Calculated properties

At the MS-PBEl level, rhombohedral ordered Sc₃Mg₀.₅Zn₀.₅N (R32, rhombohedral) (remark: doubtful: the average over energy may be far from the value at the Fermi level itself, and can even change the other way) shows a near-Fermi-level density of states (DOS, window half-width ≈ 0.2 eV) of 0.684 states/eV per atom.

According to DFT (LDA), tetragonal LaMnNSi (P4/nmm, tetragonal) (uniaxial strain ε = -3.6% along [001]) has a near-Fermi-level density of states (DOS, window half-width ≈ 0.2 eV) of 0.411 states/eV per atom, a spin polarization around the Fermi energy of 24.27 %, a maximum site-projected spin moment of 1.210 μ_B, a magnetocrystalline anisotropy energy (positive for an easy axis) of 0.040 meV per atom, a magneto-crystalline anisotropy energy (MAE) per volume (positive values favour an easy axis) of 0.442 MJ/m³ and an orbital moment m_orb of the most strongly magnetic element of 0.039 μ_B.

At the DFT (PBEsol) level, monoclinic STeW (P2/m, monoclinic) shows a near-Fermi-level density of states (DOS, window half-width ≈ 0.2 eV) of 0.354 states/eV per atom.

At the PBEsol+SOC level, hexagonal intermetallic VZnGa (P6₃/mmc, hexagonal) (under 3 GPa pressure) shows a near-Fermi-level density of states (DOS, window half-width ≈ 0.2 eV) of 0.614 states/eV per atom, a maximum site-projected spin moment of 0.917 μ_B and a largest single-atom μ_orb (magnitude) of 0.012 μ_B.

At the DFT (r2SCAN) level, hexagonal intermetallic YZnSn (P6₃/mmc, hexagonal) ((0001) in-plane biaxial strain of +1%) shows a near-Fermi-level density of states (DOS, window half-width ≈ 0.2 eV) of 0.443 states/eV per atom and a mean in-plane stress σ_∥ (positive = tensile) of 1.190 GPa.

According to TM, hexagonal CaCuOS (P6₃mc, hexagonal) has a near-Fermi-level density of states (DOS, window half-width ≈ 0.2 eV) of 0.767 states/eV per atom.

According to r2SCAN+rVV10, AsSb2Se4 (R-3m) (on the lattice of AsSb2Te4) (remark: doubtful: a control may not isolate what it is meant to, or may not be quite as described) has a near-Fermi-level density of states (DOS, window half-width ≈ 0.2 eV) of 0.318 states/eV per atom.

At the optB86b-vdW level, tetragonal OsAl₂B₂ (osmium aluminum boride) (P4/mbm, tetragonal) (in the FeAl₂B₂ lattice) shows a near-Fermi-level density of states (DOS, window half-width ≈ 0.2 eV) of 0.245 states/eV per atom.

At the DFT (PBEsol) level, hexagonal intermetallic TiZnIn (P6₃/mmc, hexagonal) shows a near-Fermi-level density of states (DOS, window half-width ≈ 0.2 eV) of 0.538 states/eV per atom, an arithmetic mean of the Voigt and Reuss shear moduli of 62.62 GPa, a VRH Young's modulus of 157.2 GPa, a C11 of 191.4 GPa, a C12 of 91.48 GPa and a C13 of 53.68 GPa.

At the DFT (PBEsol) level, ScMnPt2 (P4/mmm) shows a near-Fermi-level density of states (DOS, window half-width ≈ 0.2 eV) of 0.423 states/eV per atom, a mean carrier speed at the Fermi energy of 4.155 10⁵ m/s, a spin polarization around the Fermi energy of -86.19 %, a maximum site-projected spin moment of 3.553 μ_B and an orbital moment m_orb of the most strongly magnetic element of 0.038 μ_B.

According to HSE03, rhombohedral intermetallic CaPt₄In₂Sn (R3̄m, rhombohedral) has a near-Fermi-level density of states (DOS, window half-width ≈ 0.2 eV) of 0.313 states/eV per atom.

At the DFT (LDA) level, monoclinic CoSn₂Si₂ (cobalt tin silicide) (C2/m, monoclinic) shows a near-Fermi-level density of states (DOS, window half-width ≈ 0.2 eV) of 0.485 states/eV per atom.

At the DFT (PBEsol) level, orthorhombic intermetallic BaAg₂ZnPb (Imm2, orthorhombic) shows a near-Fermi-level density of states (DOS, window half-width ≈ 0.2 eV) of 0.396 states/eV per atom, an arithmetic mean of the Voigt and Reuss shear moduli of 16.26 GPa, a VRH Young's modulus of 44.22 GPa, a Poisson's ratio from the Hill-averaged bulk and shear moduli of 0.360, a polycrystalline longitudinal sound velocity of 2.977 km/s and an aggregate shear-wave velocity V_S of 1.393 km/s.

According to DFT (r2SCAN), hexagonal intermetallic Ni₃Co (P6₃/mmc, hexagonal) ((0001) in-plane biaxial strain of +2.4%) has a near-Fermi-level density of states (DOS, window half-width ≈ 0.2 eV) of 1.300 states/eV per atom, a spin polarization around the Fermi energy of -78.11 %, a maximum site-projected spin moment of 2.087 μ_B, an E_strain of 15.28 meV per atom and a mean in-plane stress σ_∥ (positive = tensile) of 9.317 GPa. Measurements on unstrained Ni3Co (Fm-3m) find an ordered moment of 1.9 μB (for Co, neutron diffraction).

At the vdW-DF-cx level, Fe6CN2 (P-31m) (at 15 GPa) shows a near-Fermi-level density of states (DOS, window half-width ≈ 0.2 eV) of 1.038 states/eV per atom, a spin polarization around the Fermi energy of -43.52 % and a maximum site-projected spin moment of 1.264 μ_B.

At the DFT (r2SCAN) level, hexagonal Hf₂S (hafnium sulfide) (P6₃/mmc, hexagonal) (-2.4% strain along [11̄00], no Poisson relaxation) (remark: doubtful) shows a near-Fermi-level density of states (DOS, window half-width ≈ 0.2 eV) of 0.439 states/eV per atom.